A sheet of NbMo2S6 (Cm) (1 layer) was studied in LDA, where its work function equals 6.12 eV.
Within PBEsol, a (010)-oriented orthorhombic Ni2SiGe surface (Pmc2_1, no. 26) (t_film = 16.9 Å) is found to have a work function of 4.44 eV.
Within PBE, the (10-10) surface of MnCoS2 (P-3m1) (5.7 Å film) is found to have a work function of 4.96 eV.
Within PBE, a film with its surfaces parallel to the (0001) planes of RbSn3 (around 8 angstroms thick, outermost rubidium swapped out for lithium) is found to have a work function of 3.27 eV.
An As substitutional on Te (As(Te)) in a sheet of Sc4SSe3Te2 (1 out of 4) was studied in PBEsol (remark: doubtful), where its work function equals 5.69 eV.
Within PBEsol, a (0001) film of Sb (about 15 Å thick, with As for the outermost Sb) is found to have a work function of 4.91 eV.
A (001) film of Ru2Al3 (about 7 Å thick, with Cu for the outermost Al) was studied in PBE, where its work function equals 4.66 eV.
a (0001)-oriented 4H hexagonal metallic silver surface (t_film = 11.7 Å) was studied in WC (remark: doubtful: the k-mesh, or the interpolation on it, may be too coarse), where its work function equals 4.58 eV. When Ag (phase not stated) is measured, the work function is 4.26 eV (relatively uncertain, photoemission).